First-principles data

* Ta6W5Al in C2/m, rhenium substituting for tungsten (Re_W) (site 3 of 3), site fraction 1/10: HSE substitution energy -1.09 eV
* La2Rh3CuGa4 in P-4m2, tin substituting for gallium (Sn_Ga) (site 2 of 3), site fraction 1/16: r²SCAN substitution energy 0.27 eV
* corundum (Al2O3), iron substituting for aluminum (Fe_Al), site fraction 1/16: r²SCAN (remark: doubtful: two programs disagree under PBEsol) substitution energy 4.74 eV
* RuCu4Al10 in I4/mmm, germanium substituting for aluminum (Ge_Al) (site 1 of 3), site fraction 1/20: GGA-PBEsol substitution energy 0.23 eV
* Au3Ag3Ga in P63/m, germanium substituting for gallium (Ge_Ga), site fraction 1/4: PET-OMat-S (machine-learned potential) substitution energy 0.46 eV
* ZrPdNiSn in F-43m, Nb substituting for Zr, 1 in 8: r²SCAN+rVV10 (remark: doubtful) substitution energy 1.40 eV
* TaSe2 in P-6m2, I substituting for Se (site 1 of 4), 1 in 24: SCAN+rVV10 (remark: doubtful: it includes the strain energy of another functional's geometry) substitution energy 0.19 eV
* BaCo2N2 in I4/mcm, carbon substituting for nitrogen (C_N), site fraction 1/12: r²SCAN substitution energy 1.10 eV
* scheelite CaWO4, ruthenium substituting for calcium (Ru_Ca), site fraction 1/8: r²SCAN+rVV10 substitution energy 8.45 eV
* ordered GaP0.375As0.375Sb0.25 in Amm2, cadmium substituting for gallium (Cd_Ga) (next to 4 As), site fraction 1/16: WC (remark: doubtful: it includes the strain energy of another functional's geometry) substitution energy 0.80 eV
* Ba2GaSn6 in Fm-3m, Ge substituting for Ga, 1 in 4: r²SCAN+SOC substitution energy 0.42 eV
* ordered In0.75Ga0.25P0.25Sb0.75 in P1, silicon substituting for phosphorus (Si_P), site fraction 1/4: r²SCAN+D3(BJ) (remark: doubtful: it includes the strain energy of another functional's geometry) substitution energy 1.29 eV
* In4Al3P6As in R3m, tin substituting for indium (Sn_In) (site 1 of 4), site fraction 1/12: LDA (remark: doubtful: it includes the strain energy of another functional's geometry) substitution energy 1.23 eV
* NbTe4 in C2/c, indium substituting for niobium (In_Nb), site fraction 1/6: MS0 (remark: doubtful: it includes the strain energy of another functional's geometry) substitution energy 2.23 eV
* Mg2Cd3Se5 in Cm, Bi substituting for Se (site 1 of 5), 1 in 15: LDA (remark: doubtful: it includes the strain energy of another functional's geometry) substitution energy 3.05 eV
* PtPd2Te4Se2 in Cm, Cl substituting for Se (next to 3 Pd), 1 in 6: LDA (remark: doubtful: it includes the strain energy of another functional's geometry) substitution energy -0.54 eV
* TiS3 in P21/m, Li substituting for Ti, 1 in 8: rVV10 substitution energy 3.59 eV
* CuBSSe in I212121, gallium substituting for boron (Ga_B), site fraction 1/10: GGA-PBEsol substitution energy -0.60 eV
* SnGe11 in R3, arsenic substituting for germanium (As_Ge) (site 2 of 7), site fraction 1/44: r²SCAN substitution energy 0.55 eV
* ordered In0.125Ga0.5Al0.375Se in P3m1, germanium substituting for aluminum (Ge_Al) (site 1 of 3), site fraction 1/12: r²SCAN+D3(BJ) substitution energy 2.17 eV
* In7P4As2Sb in Imm2, cadmium substituting for indium (Cd_In) (site 6 of 7), site fraction 1/14: PET-OMat-S (machine-learned potential) substitution energy 0.66 eV
* NiAs-type AlP in P63/mmc, germanium substituting for aluminum (Ge_Al), site fraction 1/36: GGA-PBEsol substitution energy 1.13 eV
* AgMnTiS4 in Imma, In substituting for Ti, 1 in 4: MACE-MPA-0 (machine-learned potential) substitution energy 2.39 eV
* Ta5NbC6 in P-3m1, Mo substituting for Nb, 1 in 4: r²SCAN substitution energy 1.58 eV
* ordered Hg0.75Zn0.25Te in R3m, vanadium substituting for zinc, site fraction 1/4: HSE (remark: doubtful: it includes the strain energy of another functional's geometry) substitution energy 0.33 eV
* ordered Cd0.25Hg0.5Zn0.25Te in P-42m, gallium substituting for zinc (Ga_Zn), site fraction 1/4: r²SCAN (remark: doubtful) substitution energy 0.72 eV
* SnHgS2 in P3m1, arsenic substituting for sulfur (As_S) (site 1 of 2), site fraction 1/18: LDA (remark: doubtful: it includes the strain energy of another functional's geometry) substitution energy 1.48 eV
* 1T-ZrTe2, calcium substituting for zirconium (Ca_Zr), site fraction 1/9: HSE (remark: doubtful: it includes the strain energy of another functional's geometry) substitution energy 0.92 eV
* LaRh2Zn5 in Immm, indium substituting for zinc (In_Zn) (9-fold site), site fraction 1/20: GGA-PBEsol substitution energy -0.04 eV
* HfRh4Zn2Si in P4/mmm, Al substituting for Si, 1 in 4: HSE substitution energy -0.76 eV
* C11b Cr2Al, niobium substituting for aluminum (Nb_Al), site fraction 1/9: OFR2 substitution energy 0.62 eV
* IrSn in P-3m1, tantalum substituting for tin (Ta_Sn), site fraction 1/18: PET-OMAD-S (machine-learned potential) substitution energy -0.09 eV